First-principles data

crystal & space group & case & functional & remark & result & experimental value \\
\hline
fluorite-type CoSi2 & Fm-3m & - & PBEsol+DMFT & - & largest local d moment surviving at long times in the paramagnet 0.000 μ_B; largest instantaneous d-shell moment m_inst 1.273 μ_B; quasiparticle mass enhancement factor m*/mb 1.107 & - \\
CaC12 & P6/mmm & - & r2SCAN+D3(BJ) & - & calculated band-gap energy 0.00 eV & CaC12 (simple cubic): band gap = 0 eV (a metal, no gap) \\
AuScBaS3(1 1 0) surface & Cmcm & 11.3 Å thick layer & HISS & doubtful: it includes the strain energy of another functional's geometry & surface energy γ 0.41 J/m2 & - \\
NbCs2ClI5 & I4mm & F substitutional on Cl, substitution level 1/4 & DFT (r2SCAN) & - & DOS within ~0.4 eV of EF 0.707 states/eV per atom & - \\
BaCu2Al & R-3m & (10-10) surface, 12.3 Å film & hybrid DFT (HSE06) & doubtful: it includes the strain energy of another functional's geometry & surface energy γ 0.99 J/m2 & - \\
Cu2CaGeSe4(1 0 0) surface & I-42m & 6.1 Å thick layer & DFT (LDA) & - & conduction band minimum below the vacuum level 3.76 eV & - \\
YB2C2 & I4/mcm & Ta substitutional on Y, substitution level 1/8 & DFT (r2SCAN) & - & substitution energy E_sub 4.05 eV & - \\
Al4Co2Ir & Cmmm & - & hybrid DFT (HSE06) & - & calculated band-gap energy 0.00 eV & - \\